AuPdY2 (Fm-3m, cubic) | optB88-vdW (remark: doubtful: it includes the strain energy of another functional's geometry) | E_f: -0.95 eV atom⁻¹